{"compound": "In2GaAlS6", "space_group": "#187", "system": "at a pressure of 1 GPa", "method": "PBEsol", "lattice constant a [Å]": 3.932, "c lattice constant [Å]": 15.24, "density [g/cm^3]": 4.221, "avg. NN distance rNN [Å]": 2.419, "min. S–1NN distance [Å]": 2.270, "longest center-to-vertex distance in the S coordination polyhedron [Å]": 2.645}